- ordered Ga0.2Al0.8As [Imm2, no. 44], (100)-oriented surface, 8.0 Å film: GGA-PBE VBM depth below vacuum 5.16 eV
- Ga2PAs [Pmc21], (110) surface, 6.9 Å film: RPBE VBM depth below vacuum 5.01 eV
- 2H-WTe2, 2D form, 2 layers: rVV10 VBM depth below vacuum 4.72 eV
- Ga2TeSe [P3m1], sheet, 3 layers: PBE+D3(BJ) (remark: doubtful) VBM depth below vacuum 5.39 eV
- ordered InP0.4As0.6 [R3m, no. 160], (11-20)-oriented surface, 4.2 Å film: DFT-LDA VBM depth below vacuum 5.36 eV
- ordered Ba0.5Sr0.5FI [R-3m, no. 166], (11-20)-oriented surface, 8.5 Å film: GGA-PBEsol VBM depth below vacuum 5.65 eV
- ordered Cd0.5Zn0.5Cl2, 2D form: GGA-PBE VBM depth below vacuum 7.93 eV
- PbSiAsSb [R3m, no. 160], 2D form, 1 layer: DFT-LDA (remark: doubtful) VBM depth below vacuum 4.98 eV
- ordered Sn0.25Si0.75 [R3m, no. 160], (11-20)-oriented surface, 4.1 Å film, hydrogen-capped: r²SCAN VBM depth below vacuum 5.25 eV
- ordered Si0.5Ge0.5 [C2/m, no. 12], (001)-oriented surface, 20.1 Å film, hydrogen-capped: HSE06@PBE VBM depth below vacuum 4.93 eV
- wurtzite AlN [P63mc, no. 186], (11-20)-oriented surface, 7.8 Å film: HSE06@PBE VBM depth below vacuum 6.56 eV; vs expt.: AlN (P63mc): ionisation energy = 9.5 eV (air-exposed epitaxial film, unchanged after sputter and anneal, synchrotron ARUPS)
- zinc-blende CdTe [F-43m], (110) surface, 11.4 Å film: DFT-LDA VBM depth below vacuum 5.37 eV; vs expt.: ionisation energy = 5.78 eV ((110) face, photothreshold)
- tetragonal BaWO4, (001)-oriented surface, 6.5 Å film: PW91 VBM depth below vacuum 6.90 eV
- Bi2Se3 [Pnma, no. 62], (100)-oriented surface, 5.8 Å film: r²SCAN+rVV10 VBM depth below vacuum 5.65 eV
- ReSSe [P-1, no. 2], 2D form, 1 layer: rev-vdW-DF2 VBM depth below vacuum 5.39 eV
- ilmenite-type LiTaO3 [R-3, no. 148], (11-20)-oriented surface, 7.9 Å film: HSE06@PBE VBM depth below vacuum 8.17 eV